Calculations on a B–Mg defect pair (B$_{Si}$–Mg$_{Si}$) in 4H-SiC (4H polytype, charge +1, spin 1, on the quasi-cubic site of Si and the quasi-cubic site of Si, about C1 symmetry, nucleus: C with 4 Si at 1.88 to 1.90 Å, 2.93 Å from the atom with the most spin) with r2SCAN on HSE06 geometries (remark: in a test radical the isotropic part was over 25% off the all-electron value) yield a ¹³C Fermi contact term a of 8.02 MHz and a dipolar ¹³C hyperfine coupling constant T (A∥ = a$_{iso}$ + 2T) of 3.31 MHz.